At the r2SCAN level, SrNbAsO₆ (P312) shows a gap slope with pressure of 15.2 meV/GPa, a theoretical gap slope with log volume of -1.49 eV, a theoretical least direct gap slope with log volume of -0.65 eV and a hydrostatic bulk modulus of 98.0 GPa.

According to r²SCAN+U, GaWMoO₆ (Pc) has an electron mass (at 9° from a) of 2.1 m_e, an electron mass (along b) of 2.3 m_e and an electron mass (at 9° from the normal to the ab plane) of 9.7 m_e.

According to r²SCAN+rVV10, Ba(OH)₂·3H₂O (Pnma) has a distance to the next valence band of 0.00 eV.

At the r2SCAN level, Ca₄ScSn₃ (I4/mcm) shows a resistivity times mean free path along worst axis of 392 ×10⁻¹⁶ Ω m².